Computed values

Formula; Space group; Functional; Calculated band gap [eV]
CsBaBi; Pnma; HSE; 1.3
BeV2O6; C2; DD-r2SCANH; 6.1